compound	symmetry	method	formation energy referenced to the P-6m2 phases of SiSn and SiC [meV per atom]
Si3SnC2	P321	PBEsol+D3(BJ)	163.1